{"compound": "an adlayer of chd on Rh(211)", "system": "1.07 nm² cell, chd: 1,3-cyclohexadiene", "method": "rev-vdW-DF2", "remark": "not checked against measurements", "average chemisorption or physisorption energy per adsorbate at 0.9 per nm², negative if bound [eV]": -2.94, "average chemisorption or physisorption energy per adsorbate at 1.9 per nm², negative if bound [eV]": -2.91, "average chemisorption or physisorption energy per adsorbate at 2.8 per nm², negative if bound [eV]": -2.17, "average chemisorption or physisorption energy per adsorbate at 3.7 per nm², negative if bound [eV]": -1.55}